DFT results

- CCH2CH2CHCCH2CHC adsorbed on Ir(211): RPBE//rev-vdW-DF2 (remark: the same calculation in rev-vdW-DF2 missed its lab check) energy of formation from CH4(g) and H2(g) 8.80 eV
- the gas-phase dissociative electron attachment e⁻ + InEtCl2 → InEtCl + Cl⁻: PBE0-D3(BJ)//ωB97X-D3(BJ) (remark: not checked against measurements) minimum energy thermochemically required for the reaction at 0 K 0.30 eV
- the gas-phase dissociative ionization e⁻ + Ge(OH)3 → Ge(OH)2⁺ + OH + 2 e⁻: CCSD(T)//ωB97X-D3(BJ) (remark: not checked against measurements) minimum energy thermochemically required for the reaction at 0 K 11.86 eV
- hydroxylated α-cristobalite SiO2(101) (single silanols, 4.9 OH/nm²), C atom (in C9H17HfN2O3; bonded to H, 2 C and Hf; one of 5 alike) of the adsorbed product of the step O-Hf(C5H5)(NMe2)2* + O3 → O-Hf(C5H5)(NMe2)(NMeCH2-OOOH)* (earlier: HfCp(NMe2)3 binds at O-H and loses NMe2 as HNMe2), coverage 0.61 per nm²: r2SCAN on r2SCAN+rVV10 geometries (remark: the product may have lower forms) ground-state Bader charge of C -0.24 e, Q_Bader of C (final state, incl. core-hole charge) -1.28 e, core-hole-induced increase in the adsorbate's Bader electron count (overestimates CT) 0.11, spread of the C 1s initial-state shifts across like atoms (highest minus lowest) 0.22 eV
- gas-phase dissociation HfEt(NMe2) → Hf(NMe2) + C2H5: ωB97M-V//ωB97X-D3(BJ) (remark: not checked against measurements; the spin-orbit correction may lower a closed shell slightly too much) bond dissociation energy (BDE) at 0 K 2.77 eV
- In–NCO bond cleavage in gas-phase In(NCO): B2GP-PLYP-D3(BJ)//ωB97X-D3(BJ) (remark: not checked against measurements) bond dissociation energy (BDE) at 0 K 4.33 eV
- cubic zinc-blende Ga0.75Sc0.25N with 12.5% of the cations substituted by Lu, stress-free, one quasi-random Ga30Sc12Lu6N48 cell: HSE06 on r2SCAN+rVV10 geometries (remark: not checked against measurements) VBM position with the wurtzite VBM as zero, anion-aligned -0.19 eV, LUMO level relative to the wurtzite phase's LUMO, aligned at the anions -0.19 eV
- gas-phase reaction CH3C(CH2)NC(CH3)NCCH2 → CH3C(CH2)NCCH2 + CH2CNH: ωB97M-V//PBE0-D3(BJ) (remark: this method missed its lab check on main-group barriers) single-step activation enthalpy at 298 K 234.6 kJ mol⁻¹
- *CHC → *C2 + *H over Mo(321): r2SCAN+rVV10//rev-vdW-DF2 (remark: not checked against measurements) energy of reaction with all species adsorbed separately -0.31 eV
- isolated system of one neutral magnesium atom and one neutral chromium atom, lowest electronic state found, spin-unrestricted: scalar-relativistic CCSD(T) (remark: unlike r2SCAN's) number of excess majority-spin electrons at a distance of 1.3 Å 6, number of excess majority-spin electrons at a distance of 1.4 Å 6, number of excess majority-spin electrons at a distance of 1.5 Å 6
- wurtzite ZnO [P63mc], Zn-site vacancy, net spin 1 μB at charge -1 and 0 μB at charge -2: HSE06 + one-dimensional multiphonon theory (remark: the carrier changes its orbital on the way; such values missed their lab check badly, and real capture can be far faster) direct multiphonon electron capture cross-section at 300 K, charge state -1 4.6e-19 cm², direct multiphonon electron capture cross-section at 150 K, charge state -1 4.9e-20 cm², direct multiphonon electron capture cross-section at 450 K, charge state -1 1.4e-18 cm², direct multiphonon electron capture coefficient at 300 K for the defect in charge state -1 1.1e-11 cm³/s, thermal activation energy of σn near 300 K, electron capture at q = -1 0.08 eV
- gaseous MoH(CO)⁻, quintet, anion of: carbonylhydridomolybdenum: ωB97M-V//ωB97X-D3(BJ) (remark: the singlet is spin-contaminated, so the true gap may differ much; a ground state's spin is unsure) spin-splitting energy E_singlet − E_quintet (no ZPE) 0.53 eV